Computed values

We ran LDA on r2SCAN+rVV10 geometries on a t-ZrO2 (101) slab in vacuum (P42/nmc, 6 cation layers) (3.6 × 3.6 × 5.2 Å cell setting, adsorbate-free, 1 Zr-site Mg dopant(s) and 1 vacant O site(s) per 45 Å² cell, dopants at mid-thickness) (remark: not checked against measurements; the doped film is only metastable; includes a rearrangement of a face) and found that its solution energy of magnesium for host + rock-salt MgO → Mg-doped host + monoclinic ZrO2 is 1.420 eV per Mg and its magnitude of the doping-induced change in the vacuum-level step is 0.32 eV.

When a free-standing (0001) film of 7 cation layers cut from wurtzite (P63mc) ZnO (2×2 cell, with 2 × (OH⁻ added on the positive face and H⁺ added on the negative face), doped with 1 Mg for Zn per 36 Å² cell, dopants in the outermost cation layer at the polarization's positive face) is calculated with r2SCAN on r2SCAN+rVV10 geometries (remark: not checked against measurements), the solution energy (taking up rock-salt MgO and giving off wurtzite ZnO) is -0.060 eV per Mg.

When free-standing TiO2 in the rutile structure (P42/mnm, (110) slab, thickness = 6 cation layers) (2×1 cell, bare faces, 1 magnesium in place of titanium and 1 oxygen vacancy per 38 Å² cell, dopants in the first cation layer from the surface) is calculated with PBEsol on r2SCAN+rVV10 geometries (remark: not checked against measurements), the solution energy (taking up rock-salt MgO and giving off rutile TiO2) is 1.045 eV per Mg and the doping-induced change in the vacuum level difference (dopant-side surface minus opposite surface) is -0.55 eV.